DFT results

With r²SCAN, we obtain for a (100)-oriented film of CaInN (calcium indium nitride) (thickness t ≈ 11 Å (ordered-cell indices), Hg substitution at the outermost In sites) a density of states N(E) averaged over approximately EF ± 0.2 eV of 0.426 states/eV per atom.
With GGA-PBEsol, we obtain for a neutral Au vacancy in PtPdAuBi in F-43m (32-atom cell) an average displacement of first-nearest-neighbor atoms away from the defect site of 0.047 Å and a largest displacement magnitude among host-lattice atoms of 0.244 Å.
Calculations on ordered Mg0.5Zn0.5Ag2SiS4 in Amm2 with r²SCAN yield an atomic volume of 21.2 A^3/atom.
With MACE-MPA-0 (machine-learned potential), we obtain for Lu4S3O4 in Amm2 a formation energy of -2.98 eV per atom.
With HSE06+D3(BJ), we obtain for ordered GaTe0.625Se0.25S0.125 in Pm a computed band gap of 1.19 eV.
With HSE, we obtain for a neutral Cu monovacancy (VCu) (site 2 of 3) in MgCu9In2 intermetallic in C2/m (simulation box of 36 atoms) a density of states N(E) averaged over approximately EF ± 0.4 eV of 0.290 states/eV per atom.
With HSE, we obtain for P substituting for Ge (site 4 of 4) in Sn5Ge7 in P2 (1 in 14) a density of states N(E) averaged over approximately EF ± 0.4 eV of 0.146 states/eV per atom.
With HSE, we obtain for the (010) surface of SrYCuS3 in P21/m (3.9 Å film) a surface energy γ of 0.62 J/m².
Calculations on neutral N in an interstitial position (N_i) in NbIrCo4 intermetallic in F-43m (simulation box of 24 atoms) with DFT-LDA yield a density of states N(E) averaged over approximately EF ± 0.4 eV of 1.521 states/eV per atom, a spin polarization ratio near the Fermi energy of -31.65 %, a net spin magnetisation per cell of 13.6 μ_B and a highest spin magnetic moment among all atomic sites of 1.038 μ_B.
Calculations on the (11-20) face of NbAu2Ag intermetallic in R3m (8.7 Å slab) with r²SCAN yield a surface energy γ of 1.34 J/m².
Calculations on the (11-20) face of LaZn2As2 (lanthanum zinc arsenide) in P-3m1 (8.5 Å slab) with vdW-DF2 yield a work function Φ of 3.81 eV.
Calculations on the (10-10) face of SrPt2CuSi2 (strontium platinum copper silicide) in P-3m1 (7.2 Å slab) with GGA-PBEsol yield a surface energy γ of 1.73 J/m².
With HSE, we obtain for a neutral Ca antisite on the Ga site (CaGa) in ordered Ba0.5Ca0.5PtGa in P-3m1 (simulation box of 24 atoms) a density of states N(E) averaged over approximately EF ± 0.4 eV of 0.491 states/eV per atom.
Calculations on the (110) surface of TaMoNiAl in F-43m (6.5 Å film) with EAM (force field) yield a surface energy γ of 1.53 J/m².
With GGA-PBEsol, we obtain for the (101) surface of Rh5AgIn4 in P4/mmm (9.4 Å film) a work function Φ of 4.06 eV.
Calculations on TiV2NbO8 (titanium vanadium niobium oxide) in Pm with GGA-PBEsol yield a formation energy of -2.62 eV per atom.
With GGA-PBEsol, we obtain for PdNi5Te6Se2 in R3m a density of states N(E) averaged over approximately EF ± 0.4 eV of 0.599 states/eV per atom and an E_mix (ref. PdNi5Se8 and PdNi5Te8, both F-43m) of 12.11 meV per atom.
With r2SCAN+rVV10, we obtain for Ti3CN2 in Cmcm a computed band gap of 0.00 eV.
With HSE, we obtain for Sr2ZrPbO6 (strontium zirconium lead oxide) in R3 a computed band gap of 4.03 eV.
Calculations on Sr2Ca3Zn2 intermetallic in C2/m with r²SCAN yield a smallest interatomic separation of 3.150 Å.
Calculations on ZrMn2B2 in I4/mmm with PBEsol+DMFT yield a largest screened d-shell local moment in the paramagnetic phase of 1.174 μ_B, a largest equal-time local magnetic moment of any d shell of 2.232 μ_B and a mass enhancement m*/m of 2.625.
Calculations on VNi2Si3 in P-4m2 with HSE yield a density of states N(E) averaged over approximately EF ± 0.4 eV of 0.426 states/eV per atom.
With r²SCAN, we obtain for the (100) surface of In4GeS3 in I4/mmm (11.2 Å film) a surface energy γ of 0.33 J/m².
Calculations on ordered NbCoSi0.25Ge0.75 in P-43m with GGA-PBEsol yield an orientationally averaged electronic relative permittivity εr,∞ of 22.57, a zero-frequency electronic refractive index (directional average) of 4.751 and an optical birefringence (extraordinary minus ordinary) of 0.000.